We ran r2SCAN meta-GGA on a (0 0 1) slab of monoclinic AgCr$_5$S$_8$ (P2$_1$/m, #11) (remark: on (001), next to Ag and S) and found that its E$_a$(H$_2$* dissociation, r2SCAN) is 1.20 eV, its dissociative adsorption barrier of gas-phase H$_2$ (r2SCAN) is 0.912 eV, its r2SCAN dissociative adsorption energy of H$_2$ (adjacent fragments) is 0.87 eV and its r2SCAN transition-state energy for H$_2$ dissociation is 0.91 eV.